Relaxed structures from a DFT study of these cases:
- interstitial Cl in CaSi2 (R-3m)
- interstitial Cl next to a vacancy of Ca in CaSi2 (R-3m)
- interstitial Cl next to a vacancy of Si in CaSi2 (R-3m)
- off-center Cl on Si's site in CaSi2 (R-3m)

They can include metastable forms and reference structures, such as a clean host or a free molecule. Learned potentials proposed many of the starting structures, and made any amorphous part.

A periodic cell (Ca64ClSi127, net moment 0.4 μB), relaxed in r2SCAN:
192
Lattice="7.7393 13.4049 0 7.7393 -13.4049 0 0 -8.9366 -20.207" pbc="T T T"
Si 7.739 -20.107 -19.792
Si 5.802 -16.755 -19.792
Si 9.677 -16.755 -19.792
Si 3.87 -13.405 -19.8
Si 7.739 -13.405 -19.798
Si 11.609 -13.404 -19.801
Si 1.934 -10.056 -19.792
Si 5.805 -10.054 -19.798
Si 9.674 -10.054 -19.799
Si 13.544 -10.055 -19.793
Si 3.872 -6.701 -19.792
Si 7.74 -6.703 -19.801
Si 11.608 -6.701 -19.793
Si 5.815 -3.345 -19.784
Si 9.667 -3.346 -19.785
Si 7.74 -0.009 -19.785
Ca 7.739 -15.641 -17.781
Ca 5.805 -12.288 -17.779
Ca 9.674 -12.288 -17.779
Ca 3.868 -8.935 -17.781
Ca 7.739 -8.937 -17.779
Ca 11.611 -8.935 -17.782
Ca 1.934 -5.586 -17.777
Ca 5.806 -5.586 -17.776
Ca 9.673 -5.587 -17.777
Ca 13.544 -5.586 -17.777
Ca 3.87 -2.232 -17.776
Ca 7.74 -2.234 -17.763
Ca 11.61 -2.233 -17.776
Ca 5.803 1.117 -17.777
Ca 9.676 1.117 -17.776
Ca 7.739 4.469 -17.777
Si 7.739 -17.874 -15.633
Si 5.806 -14.521 -15.633
Si 9.673 -14.521 -15.633
Si 3.871 -11.17 -15.633
Si 7.739 -11.171 -15.633
Si 11.608 -11.17 -15.633
Si 1.934 -7.819 -15.633
Si 5.805 -7.821 -15.633
Si 9.674 -7.821 -15.633
Si 13.544 -7.819 -15.633
Si 3.87 -4.468 -15.633
Si 7.739 -4.469 -15.628
Si 11.609 -4.468 -15.633
Si 5.804 -1.117 -15.628
Si 9.675 -1.117 -15.628
Si 7.739 2.234 -15.633
Si 7.739 -15.64 -14.682
Si 5.805 -12.288 -14.68
Si 9.674 -12.288 -14.68
Si 3.869 -8.936 -14.682
Si 7.739 -8.937 -14.68
Si 11.61 -8.936 -14.682
Si 1.935 -5.585 -14.68
Si 5.804 -5.587 -14.68
Si 9.675 -5.588 -14.68
Si 13.544 -5.585 -14.68
Si 3.868 -2.233 -14.68
Si 7.739 -2.234 -14.672
Si 11.611 -2.234 -14.68
Si 5.803 1.119 -14.68
Si 9.676 1.119 -14.68
Si 7.739 4.468 -14.68
Ca 7.739 -17.873 -12.533
Ca 5.808 -14.522 -12.532
Ca 9.67 -14.522 -12.532
Ca 3.871 -11.167 -12.532
Ca 7.739 -11.171 -12.537
Ca 11.607 -11.167 -12.531
Ca 1.935 -7.82 -12.533
Ca 5.802 -7.823 -12.532
Ca 9.676 -7.823 -12.531
Ca 13.543 -7.82 -12.533
Ca 3.873 -4.467 -12.539
Ca 7.739 -4.48 -12.531
Ca 11.606 -4.467 -12.539
Ca 5.794 -1.111 -12.531
Ca 9.684 -1.111 -12.531
Ca 7.739 2.231 -12.539
Si 7.739 -13.4 -10.518
Si 5.808 -10.056 -10.518
Si 9.67 -10.056 -10.517
Si 3.867 -6.695 -10.521
Si 7.739 -6.724 -10.503
Si 11.611 -6.696 -10.519
Si 1.94 -3.357 -10.521
Si 13.538 -3.357 -10.521
Si 5.81 -3.348 -10.527
Si 9.668 -3.348 -10.527
Si 3.851 0.011 -10.503
Si 7.739 -0.006 -10.527
Si 11.627 0.01 -10.504
Si 5.811 3.35 -10.519
Si 9.666 3.349 -10.521
Si 7.739 6.702 -10.514
Si 7.739 -15.642 -9.734
Si 5.829 -12.274 -9.657
Si 9.648 -12.274 -9.656
Si 7.739 -8.966 -9.656
Si 3.867 -8.935 -9.734
Si 11.611 -8.935 -9.731
Si 1.932 -5.587 -9.693
Si 5.807 -5.578 -9.712
Si 9.671 -5.578 -9.712
Si 13.546 -5.587 -9.693
Si 3.877 -2.235 -9.712
Si 7.739 -2.234 -9.7
Si 11.601 -2.235 -9.713
Si 5.809 1.11 -9.712
Si 9.669 1.11 -9.713
Si 7.739 4.471 -9.693
Ca 5.783 -7.787 -7.702
Ca 9.692 -7.785 -7.703
Ca 3.869 -4.469 -7.662
Ca 7.739 -4.467 -7.674
Ca 11.609 -4.468 -7.663
Ca 1.953 -1.152 -7.702
Ca 13.525 -1.152 -7.703
Ca 5.805 -1.118 -7.674
Ca 9.673 -1.118 -7.674
Ca 3.908 2.232 -7.703
Ca 7.739 2.234 -7.663
Ca 11.569 2.235 -7.703
Ca 5.783 5.573 -7.667
Ca 9.698 5.572 -7.667
Ca 7.74 8.964 -7.667
Ca 7.736 -11.173 -7.386
Si 7.739 -13.76 -5.682
Si 5.497 -9.877 -5.682
Si 9.981 -9.877 -5.675
Si 3.867 -6.677 -5.521
Si 7.739 -6.704 -5.535
Si 11.612 -6.679 -5.521
Si 1.956 -3.366 -5.521
Si 5.801 -3.353 -5.522
Si 9.676 -3.353 -5.522
Si 13.523 -3.366 -5.522
Si 3.868 0 -5.535
Si 7.739 0.003 -5.522
Si 11.61 0 -5.535
Si 5.826 3.342 -5.521
Si 9.651 3.341 -5.522
Si 7.74 6.703 -5.527
Si 5.784 -7.796 -4.585
Si 9.693 -7.795 -4.581
Si 3.874 -4.466 -4.556
Si 7.739 -4.469 -4.577
Si 11.604 -4.467 -4.557
Si 1.944 -1.147 -4.585
Si 5.804 -1.117 -4.577
Si 9.674 -1.117 -4.577
Si 13.533 -1.146 -4.585
Si 3.9 2.238 -4.581
Si 7.738 2.229 -4.557
Si 11.578 2.239 -4.585
Si 5.8 5.583 -4.574
Si 9.679 5.583 -4.575
Si 7.739 8.942 -4.575
Cl 7.748 -11.166 -3.678
Ca 7.74 -13.482 -2.434
Ca 5.738 -10.015 -2.434
Ca 9.745 -10.013 -2.422
Ca 3.865 -6.691 -2.429
Ca 7.738 -6.701 -2.434
Ca 11.615 -6.69 -2.427
Ca 1.942 -3.361 -2.429
Ca 5.806 -3.351 -2.428
Ca 9.672 -3.351 -2.429
Ca 13.537 -3.361 -2.43
Ca 3.87 -0.002 -2.434
Ca 7.739 -0.002 -2.429
Ca 11.608 -0.001 -2.436
Ca 9.662 3.35 -2.43
Ca 5.818 3.35 -2.427
Ca 7.74 6.703 -2.431
Si 7.739 -8.936 -0.403
Si 5.806 -5.587 -0.403
Si 9.673 -5.587 -0.404
Si 3.869 -2.232 -0.403
Si 7.739 -2.234 -0.406
Si 11.61 -2.232 -0.404
Si 1.936 1.116 -0.403
Si 5.802 1.117 -0.404
Si 9.677 1.117 -0.404
Si 13.544 1.117 -0.407
Si 3.886 4.478 -0.387
Si 7.74 4.471 -0.4
Si 11.595 4.477 -0.391
Si 5.807 7.819 -0.4
Si 9.673 7.819 -0.4
Si 7.739 11.155 -0.391
